Calculated properties

[DD-PBE0 on HSE06 geometries] AlN, carbon interstitial, charge 0, spin 1, about Cs symmetry, nucleus: Al with 4 N at 1.92 to 1.96 Å, 2.49 Å from the atom with the most spin (remark: the ground state is unsure): ²⁷Al quadrupolar coupling constant = 4.73 MHz, Voronoi spin population of the atom = 0.024 electrons
[DD-PBE0 on HSE06 geometries] α-Al2O3, aluminum self-interstitial, charge 0, spin 1/2, about C3 symmetry, nucleus: Al with 3 O at 1.81 Å, part of the defect and with the most spin (remark: the state is in doubt): ²⁷Al quadrupolar coupling constant = 4.82 MHz, Voronoi spin population of the atom = 0.324 electrons